Computed values

PET-OMAD-S (machine-learned potential) gives Cd on the Ga site in lanthanum gallium telluride La2GaTe (Cmcm) (substituted fraction x = 1/8) a substitution energy E_sub of 0.68 eV. r2SCAN+D3(BJ) gives N on the P site (site 1 of 4) in Ga5AlP4As2 (Pm) (substituted fraction x = 1/8) a substitution energy E_sub of 1.28 eV. PET-MAD-S 1.6 (machine-learned potential) gives Cu substituting for Au (next to 7 Au and 3 In) in Au7In3 (P-3c1) (1 in 42) a substitution energy E_sub of 0.10 eV. DFT-HSE06 predicts that Sb on the Ge site (next to 2 Ge and 2 Si) in SiGe (R3) (substituted fraction x = 1/16) (remark: doubtful: it includes the strain energy of another functional's geometry) has a substitution energy E_sub of 0.61 eV. r2SCAN+SOC gives Pd on the Pt site (site 1 of 2) in Pt4Cu3 intermetallic (R3) (substituted fraction x = 1/16) (remark: doubtful: it includes the strain energy of another functional's geometry) a substitution energy E_sub of 0.04 eV. DFT-PBEsol gives Hf substituting for Ta (site 3 of 4) in Ta4V2C3 (P3m1) (1 in 16) a substitution energy E_sub of 0.18 eV. DFT (LDA) predicts that Ga on the Al site (site 5 of 5) in Al5P4Sb (Cm) (substituted fraction x = 1/25) (remark: doubtful: it includes the strain energy of another functional's geometry) has a substitution energy E_sub of 0.20 eV. DFT-r2SCAN predicts that P on the S site in Pb2SnSTe2 (P-3m1) (substituted fraction x = 1/4) (remark: doubtful) has a substitution energy E_sub of 1.58 eV. DFT-r2SCAN gives W substituting for Sc in ScZrRh2 (P4/mmm) (1 in 8) a substitution energy E_sub of 2.85 eV. DFT-PBEsol gives Sn substituting for Al in Hf2PdAl3 (P63/mmc) (1 in 18) a substitution energy E_sub of 0.53 eV. DFT-HSE06 gives Co on the Pd site in PdSn5 intermetallic (Fmmm) (substituted fraction x = 1/4) (remark: doubtful: it includes the strain energy of another functional's geometry) a substitution energy E_sub of 2.09 eV. DFT-r2SCAN gives Ir on the vanadium site in ScVO4 (scandium vanadate) (C2/c) (substituted fraction x = 1/4) (remark: doubtful) a substitution energy E_sub of 7.67 eV.